Calculated properties

Calculations on LaYSiS5 (P21/c) with r2SCAN+rVV10 yield a formation enthalpy of -1.83 eV/atom.